DFT results

We ran HSE06 on r2SCAN geometries on an H atom (neighbours Ga at 1.67 Å (which has 4 O), In at 2.23 Å (5 O); nearest O at 2.58 and 2.61 Å) at an O vacancy holding one H (charge +1; as H on metal; the missing O was bonded to 1 In, 1 Ga and 1 Zn; nearest metals Ga at 2.0 Å, In at 2.3 Å, Zn at 2.5 Å, Ga at 2.8 Å and Ga at 3.2 Å) in a-InGaZnO4 (remark: such values missed their lab check, which had only other elements; a learned potential made the glass) and found that its nuclear quadrupole coupling constant C_Q of ²H is 0.058 MHz and its EFG tensor asymmetry is 0.15.